- MgPH in Pnma: HSE06 formation enthalpy -0.41 eV atom⁻¹
- Zn23PdO24 in C2/m: r2SCAN formation enthalpy -1.46 eV atom⁻¹
- Ca2Cd15Al2Si6O32 in P-1: r2SCAN formation enthalpy -2.15 eV atom⁻¹
- Sc4Hf4Hg3PbB12 in P3m1: r2SCAN formation enthalpy -0.81 eV atom⁻¹
- TiRu3Al2 in P-3m1: r2SCAN formation enthalpy -0.81 eV atom⁻¹
- Sc2Ti3N3 in P63/mmc: r2SCAN formation enthalpy -1.56 eV atom⁻¹
- SnTe in P63/mmc: r2SCAN+rVV10 formation enthalpy -0.26 eV atom⁻¹ [measured: SnTe (NaCl structure (B1), Fm-3m): formation enthalpy = -61.2 kJ/mol (298 K)]
- HfTiPd6 in P63/mmc: r2SCAN formation enthalpy -0.76 eV atom⁻¹